Simulation summary

ZrAgAl in P-62m
functional: HSE06
elastic constant C33: 179.2 GPa
elastic constant C44: 78.58 GPa
Poisson's ratio (Hill average): 0.277
longitudinal speed of sound in a polycrystal: 5.507 km/s
transverse speed of sound in a polycrystal: 3.061 km/s
elastic Debye temperature: 382.2 K

Ca<sub>2</sub>BiI in #123
functional: PBEsol
elastic constant C33: 99.37 GPa
elastic constant C44: 12.73 GPa
Poisson's ratio (Hill average): 0.266
longitudinal speed of sound in a polycrystal: 3.268 km/s
transverse speed of sound in a polycrystal: 1.844 km/s
elastic Debye temperature: 190.6 K

CS2 in P42/mnm
functional: rev-vdW-DF2
elastic constant C33: 8.95 GPa
elastic constant C44: 3.33 GPa
Poisson's ratio (Hill average): 0.356

Rh2Al2Si in P-3m1, on the lattice of Co2Al2Si
functional: PBEsol
elastic constant C33: 519.1 GPa
elastic constant C44: 122.1 GPa
Poisson's ratio (Hill average): 0.354
longitudinal speed of sound in a polycrystal: 7.941 km/s
transverse speed of sound in a polycrystal: 3.772 km/s
elastic Debye temperature: 542.3 K

Ti<sub>2</sub>Ru<sub>4</sub>Ni<sub>2</sub>B in #139
functional: PBEsol
elastic constant C33: 333.9 GPa
elastic constant C44: 134.2 GPa
Poisson's ratio (Hill average): 0.301
longitudinal speed of sound in a polycrystal: 6.639 km/s
transverse speed of sound in a polycrystal: 3.542 km/s
elastic Debye temperature: 509.2 K

Pd<sub>6</sub>Si in #123, on the lattice of Au6Si
functional: PBEsol
elastic constant C33: 123.5 GPa
elastic constant C44: 27.10 GPa
Poisson's ratio (Hill average): 0.323
longitudinal speed of sound in a polycrystal: 3.559 km/s
transverse speed of sound in a polycrystal: 1.821 km/s
elastic Debye temperature: 235.3 K

ZrPt<sub>2</sub>Se<sub>3</sub>Te<sub>3</sub> in #156
functional: rVV10
elastic constant C33: 45.30 GPa
elastic constant C44: 22.44 GPa
Poisson's ratio (Hill average): 0.258

Sc<sub>4</sub>Ag<sub>2</sub>HgAl in #166, on the lattice of Sc4Ag2ZnAl
functional: PBEsol
elastic constant C33: 191.8 GPa
elastic constant C44: 31.57 GPa
Poisson's ratio (Hill average): 0.351
longitudinal speed of sound in a polycrystal: 4.688 km/s
transverse speed of sound in a polycrystal: 2.248 km/s
elastic Debye temperature: 281.7 K

Ba<sub>2</sub>PdS in #166, on the lattice of Ba2PdSe
functional: PBEsol
elastic constant C33: 52.91 GPa
elastic constant C44: 21.52 GPa
Poisson's ratio (Hill average): 0.254
longitudinal speed of sound in a polycrystal: 3.311 km/s
transverse speed of sound in a polycrystal: 1.901 km/s
elastic Debye temperature: 193.3 K

HfZr<sub>7</sub>C<sub>4</sub>O in #160
functional: r2SCAN
elastic constant C33: 270.5 GPa
elastic constant C44: 59.90 GPa
Poisson's ratio (Hill average): 0.270
longitudinal speed of sound in a polycrystal: 6.140 km/s
transverse speed of sound in a polycrystal: 3.446 km/s
elastic Debye temperature: 456.4 K

BaNbB4 in P6/mmm, on the lattice of CaNbB4
functional: PBEsol
elastic constant C33: 570.6 GPa
elastic constant C44: 215.9 GPa
Poisson's ratio (Hill average): 0.208
longitudinal speed of sound in a polycrystal: 8.573 km/s
transverse speed of sound in a polycrystal: 5.208 km/s
elastic Debye temperature: 788.2 K

LaAgPb in #186
functional: PBEsol
elastic constant C33: 87.91 GPa
elastic constant C44: 44.46 GPa
Poisson's ratio (Hill average): 0.267
longitudinal speed of sound in a polycrystal: 3.482 km/s
transverse speed of sound in a polycrystal: 1.963 km/s
elastic Debye temperature: 218.2 K

NbMoMgC in #164
functional: PBEsol
elastic constant C33: 215.5 GPa
elastic constant C44: 81.11 GPa
Poisson's ratio (Hill average): 0.228
longitudinal speed of sound in a polycrystal: 6.375 km/s
transverse speed of sound in a polycrystal: 3.784 km/s
elastic Debye temperature: 506.5 K

CuInBr4 in I-4
functional: HSE06
elastic constant C33: 12.89 GPa
elastic constant C44: 6.25 GPa
Poisson's ratio (Hill average): 0.139
longitudinal speed of sound in a polycrystal: 1.487 km/s
transverse speed of sound in a polycrystal: 0.963 km/s
elastic Debye temperature: 96.03 K

Y<sub>2</sub>NbCu<sub>6</sub> in #191
functional: PBEsol
elastic constant C33: 134.2 GPa
elastic constant C44: 41.73 GPa
Poisson's ratio (Hill average): 0.327
longitudinal speed of sound in a polycrystal: 4.703 km/s
transverse speed of sound in a polycrystal: 2.383 km/s
elastic Debye temperature: 318.8 K

germanium monophosphide in #166, on the lattice of SiP
functional: rev-vdW-DF2
elastic constant C33: 61.01 GPa
elastic constant C44: 21.08 GPa
Poisson's ratio (Hill average): 0.223

Nb4Fe2NiPtSn4 in I-4
functional: r2SCAN
elastic constant C33: 289.5 GPa
elastic constant C44: 70.14 GPa
Poisson's ratio (Hill average): 0.302
longitudinal speed of sound in a polycrystal: 5.402 km/s
transverse speed of sound in a polycrystal: 2.876 km/s
elastic Debye temperature: 363.2 K

ordered AlAs<sub>0.8</sub>P<sub>0.2</sub> in #82
functional: HSE06
elastic constant C33: 121.1 GPa
elastic constant C44: 59.14 GPa
Poisson's ratio (Hill average): 0.258
Vickers hardness (empirical estimate): 6.935 GPa
longitudinal speed of sound in a polycrystal: 6.376 km/s
transverse speed of sound in a polycrystal: 3.643 km/s

InTlCl<sub>6</sub> in #148
functional: LDA
elastic constant C33: 59.98 GPa
elastic constant C44: 21.65 GPa
Poisson's ratio (Hill average): 0.330
longitudinal speed of sound in a polycrystal: 3.780 km/s
transverse speed of sound in a polycrystal: 1.904 km/s
elastic Debye temperature: 222.9 K

Ni<sub>5</sub>CdP in #123
functional: r2SCAN
elastic constant C33: 258.6 GPa
elastic constant C44: 72.79 GPa
Poisson's ratio (Hill average): 0.332
longitudinal speed of sound in a polycrystal: 5.655 km/s
transverse speed of sound in a polycrystal: 2.836 km/s
elastic Debye temperature: 412.5 K

Y<sub>3</sub>O in #182
functional: r2SCAN
elastic constant C33: 127.1 GPa
elastic constant C44: 38.87 GPa
Poisson's ratio (Hill average): 0.260
longitudinal speed of sound in a polycrystal: 4.845 km/s
transverse speed of sound in a polycrystal: 2.758 km/s
elastic Debye temperature: 319.1 K

Ta<sub>6</sub>VCrMn<sub>8</sub> in #139
functional: PBEsol
elastic constant C33: 484.7 GPa
elastic constant C44: 79.85 GPa
Poisson's ratio (Hill average): 0.315
longitudinal speed of sound in a polycrystal: 5.631 km/s
transverse speed of sound in a polycrystal: 2.926 km/s
elastic Debye temperature: 412.4 K

Sc<sub>2</sub>CuGa<sub>3</sub> in #156
functional: PBEsol
elastic constant C33: 147.9 GPa
elastic constant C44: 80.29 GPa
Poisson's ratio (Hill average): 0.212
longitudinal speed of sound in a polycrystal: 5.587 km/s
transverse speed of sound in a polycrystal: 3.378 km/s
elastic Debye temperature: 434.4 K

TaPd<sub>6</sub>Zn in #123
functional: HSE06
elastic constant C33: 246.4 GPa
elastic constant C44: 105.2 GPa
Poisson's ratio (Hill average): 0.299
longitudinal speed of sound in a polycrystal: 4.889 km/s
transverse speed of sound in a polycrystal: 2.616 km/s
elastic Debye temperature: 353.3 K